First-principles data

optB88-vdW predicts that a two-dimensional crystal of platinum disulfide (space group P-3m1) (2 layers thick) has a cleavage energy of 0.5 J/m^2.
PBE+D3(BJ) gives a two-dimensional crystal of β-gallium(II) sulfide (space group P63/mmc) (2 layers thick) a cleavage energy of 0.3 J/m^2.
DFT (LDA) gives a two-dimensional crystal of Sn3CdO4 (space group Amm2) (thickness 1 layer) a cleavage energy of 0.5 J/m^2.
PBE+D3(BJ) predicts that a sheet of Zn2PBr (space group P3m1) (2 layers) has a cleavage energy of 0.3 J/m^2.
PBE+D3(BJ) gives a two-dimensional crystal of monoclinic molybdenum ditelluride (thickness 1 layer) a cleavage energy of 0.6 J/m^2.
DFT (LDA) predicts that a two-dimensional crystal of 2H-tantalum disulfide (space group P63/mmc) (4 layers thick) has a cleavage energy of 0.3 J/m^2.
PBE+D3(BJ) gives a two-dimensional crystal of indium monosulfide (space group P-6m2) (3 layers thick) a cleavage energy of 0.3 J/m^2.
PBE+D3(BJ) predicts that a two-dimensional crystal of ordered Zr0.5Ti0.5NCl (space group Pmm2) (3 layers thick) has a cleavage energy of 0.3 J/m^2.